First-principles data

Cd substituting for Hf (4-fold site) in Hf3Si2 in P4/mbm (16.7% Cd) was studied in optPBE-vdW, where its D(E) averaged from about 0.4 eV below to about 0.4 eV above EF equals 0.432 states/eV per atom.

Within MACE-MPA-0 (machine-learned potential), a cadmium atom occupying a zinc lattice site in ZnAl3 in No. 12 (1 in 9) is found to have a substitution energy E_sub of 0.37 eV.

Within r²SCAN, CuBSSe in No. 24 is found to have a formation enthalpy of -0.32 eV atom⁻¹.

A sodium atom occupying an aluminum lattice site (site 1 of 3) in MoAl5 in No. 182 (1 in 40) was studied in HSE, where its substitution energy E_sub equals 2.21 eV.

CaPdMnGe2 in No. 119 was studied in GGA-PBEsol, where its B0 equals 85 GPa.

A substitutional silver dopant in sulfur in No. 154 (1 in 54) was studied in r²SCAN+rVV10, where its substitution energy E_sub equals 0.72 eV.

Within MACE-MPA-0 (machine-learned potential), IrAsSe in No. 198 is found to have a mean atomic volume of 18.0 Å³ per atom.

Within PET-OMat-S (machine-learned potential), Sc3Zn4Si2 in No. 189 is found to have a G_Hill of 57.63 GPa, a Young's modulus (Voigt–Reuss–Hill average) of 142.2 GPa, a C11 of 145.7 GPa, a C12 of 51.20 GPa, a C13 of 62.14 GPa and a C33 of 160.5 GPa.

Within HSE, the (110) surface of Nb2Ru3Al in P4/mmm (4.4 Å film) is found to have a calculated Eg of 0.00 eV.

the SnGe3 (100) surface in No. 10 (20.5 Å film, hydrogen-capped) was studied in r²SCAN+rVV10 (remark: doubtful: a label or description may not fit the structure that was computed), where its work function equals 4.37 eV.

the Sr2TaN3 (001) surface in No. 15 (18.7 Å film) was studied in HSE, where its surface energy σ equals 0.91 J m-2.

Within PBEsol+DMFT, Hf5TaFe4 in No. 123 is found to have a largest local d moment surviving at long times in the paramagnet of 0.208 μB, a largest instantaneous d-electron local moment of 1.658 μB and a m*/m_band of 1.245.

Sr2Cu2SbAs in No. 74 was studied in GGA-PBEsol, where its D(E) averaged from about 0.4 eV below to about 0.4 eV above EF equals 0.162 states/eV per atom and its energy of mixing ΔE_mix (reference states: SrCuAs and SrCuSb, both in space group P4/nmm) equals 7.140 meV atom⁻¹.

The (001) surface of Ti4Pd4Zn in I4/mmm (5.7 Å film) was studied in HSE (remark: doubtful: it includes the strain energy of another functional's geometry), where its surface energy σ equals 1.89 J m-2.

Within r²SCAN, Ca3Pt2Au in Cmmm is found to have a formation enthalpy of -0.91 eV atom⁻¹.

Within r²SCAN+D3(BJ), SiGe3S4Se4 in P1 is found to have a calculated Eg of 2.25 eV.

A (100) film of SrAuP (about 8 Å thick (on the ordered crystal's own axes), with Ag for the outermost Au) was studied in GGA-PBEsol, where its calculated Eg equals 0.00 eV.

Within HSE, the (010) surface of Sr2PbSnO6 in P21/c (11.8 Å film) is found to have a calculated Eg of 2.12 eV.

BaRuAsF in No. 129 was studied in PET-MAD-S 1.6 (machine-learned potential), where its mean atomic volume equals 20.6 Å³ per atom.

Within SevenNet-l3i5 (machine-learned potential), the neutral hydrogen vacancy (5-fold site) in CsKPdH2 in No. 107 (25-atom cell, from the pure elements) (remark: doubtful: it relaxed to a cell whose proportions differ from the given one's by over 8%) is found to have an E_f of 0.90 eV.

Within r²SCAN+D4, a neutral Ag-on-P antisite in AgCd3PS6 in Cc (44-atom cell, from the pure elements) is found to have an E_f of 3.53 eV.

In3Ga2Te3Se2 in No. 139 was studied in HSE, where its D(E) averaged from about 0.2 eV below to about 0.2 eV above EF equals 0.362 states/eV per atom.

Within GGA-PBEsol, a fluorine atom occupying an oxygen lattice site (site 3 of 6) in Sc2ZnVO6 in No. 1 (1 in 18) is found to have a substitution energy E_sub of -0.28 eV.

the ZrCo2P2 (11-20) surface in No. 164 (5.4 Å film) was studied in MS-PBEl, where its D(E) averaged from about 0.2 eV below to about 0.2 eV above EF equals 0.855 states/eV per atom.

the HfZr4C5 (110) surface in No. 139 (4.7 Å film) was studied in r²SCAN+SOC (remark: doubtful: it includes the strain energy of another functional's geometry), where its surface energy σ equals 1.79 J m-2.

Within r²SCAN+D3(BJ), a vanadium atom occupying a zirconium lattice site in 1T-zirconium ditelluride (1 in 9) is found to have a substitution energy E_sub of 2.14 eV.

Within r²SCAN+SOC, the (11-20) surface of Hf4SbAsP2 in P-6m2 (9.3 Å film) is found to have a D(E) averaged from about 0.2 eV below to about 0.2 eV above EF of 0.372 states/eV per atom.

Within HISS, the cobalt tellurite (100) surface in No. 62 (12.0 Å film) (remark: not the ground state) is found to have a conduction band minimum below the vacuum level of 3.11 eV.

Within LDA, neutral platinum on the iridium site (next to 10 Ir and 2 Pt) in Ir7Pt in No. 225 (32-atom cell, Pt-rich) (remark: doubtful: it includes the strain energy of another functional's geometry) is found to have an E_f of 0.07 eV.

Within SOGGA, La2Zn3Ag5 in No. 5 is found to have a D(E) averaged from about 0.4 eV below to about 0.4 eV above EF of 0.622 states/eV per atom.

Within rev-vdW-DF2, a rhenium atom occupying a niobium lattice site in A15 Nb3Ir (1 in 24) is found to have a D(E) averaged from about 0.4 eV below to about 0.4 eV above EF of 0.812 states/eV per atom.

Within SevenNet-0 (machine-learned potential), VSn2PtS7Te in No. 8 is found to have a mean atomic volume of 23.4 Å³ per atom.